Computed values

orthorhombic TiPaLiSe4 [Imma, no. 74]
functional: r2SCAN+rVV10
average Bader charge of Li: 0.89 e
average Bader charge of Pa: 2.12 e
average Bader charge of Ti: 1.54 e
average Bader charge of Se: -1.14 e